formula	case	functional	remark	HR factor, q = +1, starting at the q = 0 geometry	ħΩ (charge +1, +1/0 configuration coordinate) [meV]	HR factor, q = 0, starting at the q = +1 geometry	ħΩ (charge 0, +1/0 configuration coordinate) [meV]
alpha-quartz SiO2	Mg_Si–P_Si, M_tot = 0 μ_B at q = +1, M_tot = 1 μ_B at q = 0, metastable state at q = 0	HSE06	it has rearranged away from the named sites; a lower electronic state was found; one vibration describes it poorly; such values missed their lab check	41	53	230	23